{"formula": "InGaZnO4 quenched into the amorphous state at 270 K ps⁻¹", "case": "O atom (bonded to 1 In, 1 Ga and 1 Zn at 1.82 to 2.10 Å), undefected host, quenched structure no. 2", "xc": "r2SCAN", "remark": "such values missed their lab check; a learned potential made the glass", "quadrupole coupling C_Q of ¹⁷O [MHz]": 5.74, "field-gradient asymmetry η": 0.76}